When the Al adatom on Al-terminated D513 Ni2Al3(10-10) (ideal cut, lowest-energy termination) is calculated with r2SCAN + transition-state theory with r2SCAN vibrations (remark: this method missed its lab check on pure metals' adatoms), the log10 of the surface-defect hopping diffusivity in cm²/s at 300 °C, transverse to [010] is -7.8, the log10 of the mass-transfer surface diffusivity δs·Ds in cm^3/s across [010] at 100 °C, stoichiometric composition is -21.2, the log10 of the mass-transfer surface diffusivity δs·Ds in cm^3/s across [010] at 300 °C, stoichiometric composition is -16.9 and the log10 of the mass-transfer surface diffusivity δs·Ds in cm^3/s across [010] at 400 °C, stoichiometric composition is -15.8.